DFT results

According to LDA, orthorhombic ordered SrSe0.8Te0.2 [Immm] (uniaxially strained by +2.4% along [001]) has a computed band gap of 1.80 eV. At the LDA level, Sc2GeS [P63/mmc] shows a volume of 18.3 Å³ per atom. According to r2SCAN, monoclinic ordered Cd0.6Zn0.4S0.2Te0.8 [Cm] ((010) in-plane biaxial strain of -3.6%) has a volume of 29.1 Å³ per atom. According to optB88-vdW, orthorhombic tantalum vanadium iridium oxide (TaVIr2O8) [Immm] ((001) in-plane biaxial strain of +0.5%) has a net moment of 0.08 μB per atom. According to r2SCAN, cubic Ta-W-Ru compound Ta2WRu [Fm-3m] has an electrons' mean free path at 300 K of 35.08 nm. At the WC level, Ti5Ni3 [P4/mmm] (on the lattice of Ti5Ir3) shows a computed band gap of 0.00 eV. At the r2SCAN+rVV10 level, trigonal ordered WS0.25Se1.75 [P3m1] shows an energy of formation of -0.37 eV per atom. According to HSE06, chalcopyrite ZnGeN2 has a computed band gap of 3.02 eV. When ZnGeN2 (orthorhombic, Pna21) is measured, the band gap is 3.3 eV (direct). According to OFR2, monoclinic Cu-In-Sn compound Cu10InSn [C2/m] ((010) in-plane biaxial strain of -2.4%) (remark: doubtful) has a density of states within about 0.4 eV of the Fermi level of 0.277 states/eV per atom. At the PBEsol level, Ta2SiC [P63/mmc] shows a bulk modulus of 238 GPa. At the rVV10 level, rhombohedral scandium indium selenide (ScIn3Se6) [R3m] (remark: doubtful: the gap is so narrow that the bands may be crossed or inverted) shows a computed band gap of 0.12 eV. At the PET-MAD-S 1.6+D3(BJ) (machine-learned potential) level, hexagonal zinc molybdenum nitride (ZnMoN2) [P6_3/mmc] ((10-10) in-plane biaxial strain of -1.5%) (remark: without LO-TO splitting) shows a top optical phonon of 771 cm⁻¹.